Calculated properties

Calculations on the lanthanum cobalt tin oxide La$_2$CoSnO$_6$ (P2$_1$/c) with r2SCAN+U yield a calculated least direct gap of 3.43 eV.
Calculations on La7AgCu16O32 (P2) with r2SCAN+U (remark: the magnetic order is undecided) yield a net moment of 0.11 μB/atom.
Calculations on the titanium vanadium oxide TiVO$_4$ (Pma2) with HSE06 (remark: the magnetic order is undecided) yield a largest atomic moment of 0.76 μB, a magnetisation of 0.17 T and a lead of parallel spins over the best other order of 0.0 meV per magnetic atom.
Calculations on Cd2Nb2O7 (I41md) with r2SCAN yield an energy of formation of -2.35 eV/atom.